OFR2 gives hexagonal Hf4ZnC3 in P63/mmc an electronic density of states near the Fermi level (within about 0.4 eV) of 0.314 states/eV per atom.
LDA (VWN) predicts that orthorhombic HfZrTi6N8 in Fmmm (under +4.5% shear between [100] and [010]) has an electronic density of states near the Fermi level (within about 0.4 eV) of 0.408 states/eV per atom.
DFT (LDA) predicts that orthorhombic FeRuO4 in Imm2 has an electronic density of states near the Fermi level (within about 0.4 eV) of 0.708 states/eV per atom and a highest spin moment of any atom of 1.210 μB.
DFT-PBEsol predicts that trigonal VSn3S4Te4 in P3m1 has an electronic density of states near the Fermi level (within about 0.4 eV) of 0.457 states/eV per atom, a spin polarisation in the vicinity of the Fermi level of 28.92 % and a highest spin moment of any atom of 1.273 μB.
PBEsol+D3(BJ) gives Ag4Ga4Se7Te in P3m1 an electronic density of states near the Fermi level (within about 0.4 eV) of 0.462 states/eV per atom.
r2SCAN-L predicts that WTiCrC3 in P-6m2 (P-6m2 order with 14% unlike pairs) has an electronic density of states near the Fermi level (within about 0.4 eV) of 0.492 states/eV per atom, a spin polarisation in the vicinity of the Fermi level of 19.20 % and a highest spin moment of any atom of 0.374 μB.
DFT (r2SCAN) predicts that Mn4Co8ZnIn3 in Pm-3m has an electronic density of states near the Fermi level (within about 0.4 eV) of 0.903 states/eV per atom, a spin polarisation in the vicinity of the Fermi level of -45.87 % and a highest spin moment of any atom of 3.590 μB.
DFT-PBEsol predicts that orthorhombic LuVO3 in Pnma (P = 15 GPa) has an electronic density of states near the Fermi level (within about 0.4 eV) of 0.455 states/eV per atom, a spin polarisation in the vicinity of the Fermi level of 93.99 % and a highest spin moment of any atom of 1.753 μB. In experiments on LuVO3 (distorted perovskite, Pnma) at ambient pressure, the ordered moment is 1.18 μB (for V, 4.2 K, neutron diffraction).
rMS-RPBEl gives orthorhombic La2Pt8P in Amm2 (+2.4% axial strain in the [100] direction) an electronic density of states near the Fermi level (within about 0.4 eV) of 0.462 states/eV per atom.
r2SCAN+D3(BJ) predicts that monoclinic HfVSe4 in P21/m (treated as non-magnetic) has an electronic density of states near the Fermi level (within about 0.4 eV) of 0.532 states/eV per atom.
DFT (r2SCAN) predicts that Sr2Co2In in Immm (no spin) has an electronic density of states near the Fermi level (within about 0.4 eV) of 1.118 states/eV per atom and a ΔE vs. the FM-initialized calculation of 408.6 meV per Co atom.
DFT (LDA) predicts that cubic Lu2SbTe in Fd-3m has an electronic density of states near the Fermi level (within about 0.4 eV) of 0.376 states/eV per atom.
DFT (r2SCAN) predicts that monoclinic ordered Ge2.5Si1.5C3 in Cm has an electronic density of states near the Fermi level (within about 0.4 eV) of 0.096 states/eV per atom.
DFT-PBEsol gives HfZr2Pd4As4 in Pm (remark: doubtful: the average over energy may be far from the value at the Fermi level itself, and can even change the other way) an electronic density of states near the Fermi level (within about 0.4 eV) of 0.251 states/eV per atom.
DFT (r2SCAN) gives rhombohedral WHf3S4Se4 in R3m an electronic density of states near the Fermi level (within about 0.4 eV) of 0.375 states/eV per atom.
AM05 predicts that rhombohedral SnGeSeTe in R-3m (ordered R-3m structure with 38% unlike-atom pairs) has an electronic density of states near the Fermi level (within about 0.4 eV) of 0.085 states/eV per atom.
vdW-DF-C09 gives monoclinic NbW3Ni4Ge4 in Pm (ε_biax = +1.5% in the (001) plane) an electronic density of states near the Fermi level (within about 0.4 eV) of 0.479 states/eV per atom.
MS1 gives monoclinic Zn3Hg3Se5Te in C2/m an electronic density of states near the Fermi level (within about 0.4 eV) of 0.281 states/eV per atom.
r2SCAN+D3(BJ) gives monoclinic Mo3ReS6Te2 in Cm an electronic density of states near the Fermi level (within about 0.4 eV) of 0.234 states/eV per atom.
mBEEF predicts that hexagonal WTa3S8 in P-6m2 (same cell size and shape as WTa3Se8) has an electronic density of states near the Fermi level (within about 0.4 eV) of 0.508 states/eV per atom.
DFT-PBEsol gives orthorhombic Na2CoSe2 in Ibam (parallel spins) (remark: doubtful) an electronic density of states near the Fermi level (within about 0.4 eV) of 0.703 states/eV per atom and a spin polarisation in the vicinity of the Fermi level of -42.26 %.
DFT-PBEsol gives Y7LuC3N in R3m (at 4.5 GPa) an electronic density of states near the Fermi level (within about 0.4 eV) of 0.785 states/eV per atom.
rVV10 predicts that monoclinic ordered PdSe0.5S1.5 in P21 (ε_biax = -1.6% in the (001) plane) has an electronic density of states near the Fermi level (within about 0.4 eV) of 0.156 states/eV per atom, a strain energy per atom of 3.649 meV per atom and a half-trace of the in-plane stress tensor (compression negative) of -1.940 GPa.
AM05 predicts that TaNb3Pt8 in Immm has an electronic density of states near the Fermi level (within about 0.4 eV) of 0.465 states/eV per atom.
N12 gives orthorhombic WAlO4 in Cmmm an electronic density of states near the Fermi level (within about 0.4 eV) of 0.203 states/eV per atom.
DFT-PBEsol gives CrPt12Zn3 in P4/mmm (-1% biaxial strain in the (001) plane) an electronic density of states near the Fermi level (within about 0.4 eV) of 0.802 states/eV per atom, a spin polarisation in the vicinity of the Fermi level of 16.52 %, a highest spin moment of any atom of 2.146 μB, a strain energy per atom of 2.809 meV per atom and a half-trace of the in-plane stress tensor (compression negative) of -3.221 GPa.
DFT (LDA) gives Heusler CeAg2In an electronic density of states near the Fermi level (within about 0.4 eV) of 2.630 states/eV per atom, a spin polarisation in the vicinity of the Fermi level of 40.57 % and a highest spin moment of any atom of 0.496 μB. In experiments on CeAg2In (Fm-3m), the ordered moment is 0.97 μB (L21 type (Heusler), for Ce, 2.2 K, neutron diffraction).
DFT (r2SCAN) predicts that trigonal TiVMn4 in P-3m1 has an electronic density of states near the Fermi level (within about 0.4 eV) of 1.301 states/eV per atom.
DFT-PBEsol predicts that trigonal NaLuTe2 in P3m1 (ordered P3m1 structure with 25% unlike-atom pairs) has an electronic density of states near the Fermi level (within about 0.4 eV) of 0.394 states/eV per atom and a relative energy vs. P63/mmc ordering of 264.2 meV per atom.
DFT-PBEsol gives monoclinic Ti6NbAl5 in P2/m (P = 4 GPa) an electronic density of states near the Fermi level (within about 0.4 eV) of 0.807 states/eV per atom.
rev-vdW-DF2 predicts that trigonal Nb2Re2Se5Te3 in P3m1 (same cell size and shape as Pt2Re2Se5Te3) has an electronic density of states near the Fermi level (within about 0.4 eV) of 0.716 states/eV per atom and a spin polarisation in the vicinity of the Fermi level of 3.34 %.
hybrid DFT (HSE06) gives orthorhombic Co5GaC2 in Immm (ε_biax = -0.5% in the (001) plane) an electronic density of states near the Fermi level (within about 0.4 eV) of 0.239 states/eV per atom, a spin polarisation in the vicinity of the Fermi level of -0.19 % and a highest spin moment of any atom of 1.999 μB.